Fr2ThI6 [P-3m1], (10-10) surface, 21.8 Å film / rev-vdW-DF2 (remark: doubtful: it includes the strain energy of another functional's geometry) / surface energy: 0.1 J/m2
Y<sub>6</sub>RhZn [C2/m, No. 12], Zn-site Ag, 1/4 substitution / vdW-DF3-opt1 (remark: doubtful: it includes the strain energy of another functional's geometry) / substitution energy: 0.1 eV
delafossite AgInO<sub>2</sub> [R-3m, No. 166], Ag-site Bi, 1/7 substitution / DFT-r2SCAN / substitution energy: 0.5 eV
WMn2Si [P4/mmm], Ge substituting for Si, 1 in 8 / DFT-PBEsol / substitution energy: 0.9 eV
BaRu2O6 [Pbam] / r2SCAN+D3(BJ)-ATM / volume: 13 Å³/atom
Sn<sub>2</sub>Te<sub>5</sub> [C2/m, No. 12] / optB86b-vdW (remark: doubtful: it includes the strain energy of another functional's geometry) / energy of formation: -0.1 eV/atom
Zr<sub>4</sub>Os [P-1, No. 2] / DFT-PBEsol / density of states within about 0.4 eV of the Fermi level: 1.060 states/eV per atom / shear modulus (Hill average): 53.92 GPa / Young's modulus (Hill average): 140.9 GPa / Poisson's ratio (Hill average): 0.307 / longitudinal speed of sound in a polycrystal: 4.585 km/s / transverse speed of sound in a polycrystal: 2.421 km/s
Ti<sub>6</sub>RuAlC<sub>4</sub> [P-6m2, No. 187], neutral vacancy on the C sublattice (site 2 of 2), supercell of 48 atoms / DFT-HSE06 / density of states within about 0.4 eV of the Fermi level: 0.316 states/eV per atom
L12 TiPt<sub>3</sub> / OFR2 (remark: doubtful: the average over energy may be far from the value at the Fermi level itself, and can even change the other way) / density of states within about 0.4 eV of the Fermi level: 0.689 states/eV per atom
YAl3C3 [P63/mmc], Pb substituting for Al (3-fold site), 1 in 18 / LAK (remark: doubtful: it includes the strain energy of another functional's geometry) / substitution energy: 5.3 eV
Pt<sub>6</sub>Ir<sub>4</sub>AlCo [Amm2, No. 38] / r2SCAN+rVV10 (remark: not the ground state) / net moment: 0.5 μB/atom
rock-salt InP [Fm-3m], Y substituting for In, 1 in 16 / DFT-PBEsol (remark: doubtful) / substitution energy: -2.7 eV
high-pressure delta-V<sub>2</sub>O<sub>5</sub>, O-site Cl (site 1 of 3), 3.33% Cl-doped / DFT-PBEsol (remark: doubtful: the moment doesn't fit the electron count, so bands are partly filled on this k-mesh) / net spin moment of the cell: 0.584 μB / largest spin moment on one atom: 0.137 μB
Mg<sub>7</sub>Ga<sub>4</sub> [P-6m2, No. 187], Ga-site Sn (11-fold site), 1/12 substitution / TM / density of states within about 0.4 eV of the Fermi level: 0.320 states/eV per atom
Ca<sub>9</sub>Te<sub>2</sub>SeC<sub>9</sub> [P-62m, No. 189] / DFT-HSE06 / theoretical band gap: 1.7 eV
CdPb<sub>3</sub>S<sub>4</sub> [Pm-3m, No. 221] / rev-vdW-DF2 (remark: doubtful: the cell and its end members may not have kept one structure) / energy of mixing from PbS and CdS in the Fm-3m structure: 47.40 meV/atom
K2PdF3Br [Amm2] / DFT-r2SCAN / volume: 20 Å³/atom
ordered In0.25Ga0.25Al0.5P [R3m], Si-on-P substitution (Si_P) (next to 3 Al and 1 Ga), 1 out of 16 / WC (remark: doubtful: the moment doesn't fit the electron count, so bands are partly filled on this k-mesh) / net spin moment of the cell: 0.548 μB / largest spin moment on one atom: 0.068 μB
Lu<sub>2</sub>Te<sub>3</sub>(0 0 1) surface [Fddd, No. 70], thickness t = 6.3 Å / DFT-HSE06 / electron affinity: 3.4 eV
HfTiRu [Cmcm, No. 63] / DFT-PBEsol / density of states within about 0.4 eV of the Fermi level: 0.975 states/eV per atom / energy of mixing from Hf2Ru and Ti2Ru in the I4/mmm structure: 31.29 meV/atom
KH<sub>3</sub>Cu<sub>2</sub>S<sub>2</sub>O<sub>10</sub> [C2/m, No. 12], neutral vacancy on the O sublattice (site 4 of 4), supercell of 36 atoms / r2SCAN+D4 / net spin moment of the cell: 4 μB / largest spin moment on one atom: 0.734 μB
Li<sub>2</sub>UMo<sub>2</sub>O<sub>10</sub> [P-1, No. 2], neutral vacancy on the O sublattice (site 4 of 5), relative to the pure elements, supercell of 30 atoms / MS2 (remark: doubtful: it includes the strain energy of another functional's geometry) / defect formation energy: 4.8 eV
NbW<sub>3</sub>Mo<sub>6</sub>(0 1 0) surface [P2<sub>1</sub>/m, No. 11], thickness t = 8.9 Å / rev-vdW-DF2 / density of states within about 0.2 eV of the Fermi level: 0.767 states/eV per atom
Zr2InN [P21/m], P substituting for N, 1 in 8 / HISS / density of states within about 0.4 eV of the Fermi level: 0.417 states/eV per atom
Pt<sub>6</sub>Cu<sub>5</sub>Al(0 1 0) surface [Cmmm, No. 65], thickness t = 11.7 Å / DFT-r2SCAN / density of states within about 0.2 eV of the Fermi level: 0.473 states/eV per atom
Ni<sub>4</sub>Au<sub>2</sub>Cu<sub>3</sub> [C2/m, No. 12] / HISS / theoretical band gap: 0.0 eV
RbSO4F [No. 2], substitutional N impurity at the O site (site 4 of 4), 1 out of 16 / DFT-r2SCAN / lattice constant a: 5.507 Å / lattice constant b: 5.599 Å / lattice constant c: 7.544 Å / mean distance from the doped site to its nearest neighbour: 1.381 Å / change in volume per atom: 0.855 %
L12 TiIr<sub>3</sub> / DFT-r2SCAN / lattice constant a: 3.851 Å / density: 18.16 g/cm³ / mean distance to the nearest neighbour: 2.723 Å / shortest distance between two atoms: 2.723 Å; vs observed: a = 3.85 Å (AuCu3 type)
K<sub>4</sub>Ag<sub>2</sub>SbBi [Amm2, No. 38], neutral vacancy on the Ag sublattice, supercell of 32 atoms / DFT-r2SCAN / mean outward shift of the defect site's first shell of neighbours: 0.082 Å / largest shift of a host atom: 0.176 Å
Hg3Zn5S3Se5 [P3m1], neutral Se-on-Zn antisite (site 4 of 5), 48-atom cell / r2SCAN+D4 / theoretical widest gap near the Fermi level: 0.569 eV / theoretical gap between filled and empty levels: 0.569 eV
LaV<sub>6</sub>Sn<sub>6</sub>(10-11) surface [P6/mmm, No. 191], thickness t = 8.4 Å / DFT-PBEsol / surface energy: 1.5 J/m2
Sc2CuAl [P4/mmm] / DFT-PBEsol / density of states within about 0.4 eV of the Fermi level: 0.730 states/eV per atom / shear modulus (Hill average): 47.80 GPa / Young's modulus (Hill average): 121.5 GPa / elastic constant C11: 128.6 GPa / elastic constant C12: 60.56 GPa / elastic constant C13: 74.68 GPa